Calculated properties

| crystal | system | method | remark | result |
|---|---|---|---|---|
| AlN | carbon–carbon complex (C_N–C_N), charge +1, spin 1/2, about Cs symmetry, nucleus: Al with 2 N at 1.82 Å and 2 C at 1.87 to 1.97 Å, 1.87 Å from the atom with the most spin | hybrid DFT (HSE06) | this charge is never the stable one | ²⁷Al quadrupolar coupling constant 16.5 MHz; nuclear quadrupole coupling asymmetry η 0.19; Voronoi spin population of the atom -0.002 electrons; local s-channel spin population (PAW-sphere projection) -0.002 electrons; Np↑ − Np↓ in the atom's PAW sphere -0.004 electrons |
| sapphire (Al2O3) | cobalt at an interstitial site (Co_i), charge +1, spin 1, about S6 symmetry, nucleus: Al with 6 O at 1.84 to 1.97 Å, 3.68 Å from the atom with the most spin, mean of 6 alike | hybrid DFT (HSE06) | the sign means little, as η is near 1 | ²⁷Al quadrupolar coupling constant -2.24 MHz; nuclear quadrupole coupling asymmetry η 0.98 |